1. low-density a-InGaZnO4 (ρ = 5.24 g/cm³), O atom (bonded to 2 In and 2 Zn at 2.05 to 2.26 Å), defect-free, quenched sample 2: r²SCAN with semicore states (remark: such values missed their lab check; a learned potential made the glass) ¹⁷O NMR quadrupolar coupling parameter C_Q -3.51 MHz